DFT results

compound  space group  case  functional  remark  result
cubic indium phosphide  #216  C diffusing interstitially, path: the lowest for long-range travel, charge +2  GGA-PBEsol  a rival form or path lies close; the same calculation in r2SCAN missed its lab check  migration volume (positive if pressure raises the barrier) -0.5 Å3; strain derivative of the migration barrier for biaxial strain in the (001) plane (tensile positive), minimum over orientations -42 meV/%; strain derivative of the migration barrier for biaxial strain in the (001) plane (tensile positive), maximum over orientations 90 meV/%; lowest (signed) strain coefficient of the migration energy among orientations, under uniaxial tension along [110] -42 meV/%; max. dE_m/dε over orientations (uniaxial stress ∥ [110], tensile ε > 0) 74 meV/%
m-zirconia  -  La-on-Zr substitution neighboring a Cl-on-O substitution, charge 0, on the O site with 3 Zr at 2.05 to 2.16 Å, atom: Zr with 6 O at 2.05 to 2.30 Å and 1 Cl at 2.46 Å, 2.5 Å from the defect  r2SCAN ΔSCF  such values missed their lab check, which had only other elements  Zr 3d core-level binding energy shift from the defect-free crystal 0.02 eV; initial-state Zr 3d binding-energy shift with respect to the pristine crystal 0.09 eV; final-state contribution to the Zr 3d core-level shift relative to the perfect crystal -0.07 eV
initially bare α-MoO3(010), after replacing 0.8 O per nm² by 2 Cl each  -  reaction O(surface) + 2 HCl(g) → 2 Cl(surface) + H2O(g), 1.29 nm² cell  rev-vdW-DF2//r2SCAN+rVV10  not checked against measurements; a rebuilt layer, which a real surface needn't reach; the slab may be too thin  mean energy change of the reaction on going from zero to this coverage 0.60 eV
gas-phase ligand exchange GeH4 + Al(N(CH3)2)3 → GeH3N(CH3)2 + AlH(N(CH3)2)2  -  -  ωB97M-V//ωB97X-D3(BJ)  -  transmission coefficient κ (Eckart tunneling, highest TS, 100 °C) 1; transmission coefficient κ (Eckart tunneling, highest TS, 200 °C) 1; transmission coefficient κ (Eckart tunneling, highest TS, 300 °C) 1; transmission coefficient κ (Eckart tunneling, highest TS, 400 °C) 1
Ru solute diffusion in the bcc Mo lattice  -  -  GGA-PBEsol  the same calculation in r2SCAN missed its lab check  activation energy for diffusion (including any defect formation energy) 3.76 eV
copper (Cu)  #225  Zn_Cu–Cl_Cu defect pair, separated by 5.13 Å in a supercell with 108 lattice sites, nominal site-to-site distance 5.05 Å, 1 host atom adjacent to both  r²SCAN  -  d_min(Cl-Cu) 2.57 Å; distance of the chlorine atom from its nominal lattice position 0.05 Å
otherwise hydrogen-terminated Si(001) 2x1 surface  -  reaction SiH2Br2(g) → SiH2Br* + Br* (dissociative adsorption) at neighbouring atoms of two dimers in one row (bare Si and bare Si), surface cell area 2.36 nm²  transition-state theory on rev-vdW-DF2//r2SCAN+rVV10  r2SCAN+rVV10 missed its lab check on barriers; a barrierless path may exist  log10 of the rate in s⁻¹ per unoccupied site for gas-phase reactant at 1 Torr crossing the barrier at 600 °C 4.1; log10 of the rate in s⁻¹ per unoccupied site for gas-phase reactant at 1 Torr crossing the barrier at 800 °C 3.6; log10 of the rate in s⁻¹ per unoccupied site for gas-phase reactant at 1 Torr crossing the barrier at 1000 °C 3.3
reaction CHCHCCHO* + O* → CHCHCCO* + OH* on the Ir(100) surface  -  -  harmonic transition-state theory on optB88-vdW//rev-vdW-DF2  the same calculation in rev-vdW-DF2 missed its lab check on barriers  log₁₀(k1/s⁻¹), forward step, per site with θ = 1 for each adsorbed reactant, T = 200 °C 0.1; log₁₀(k1/s⁻¹), forward step, per site with θ = 1 for each adsorbed reactant, T = 300 °C 2.5; log₁₀(k1/s⁻¹), forward step, per site with θ = 1 for each adsorbed reactant, T = 400 °C 4.3; log10 of the backward rate constant in site⁻¹ s⁻¹ at 300 °C and unit coverages 2.0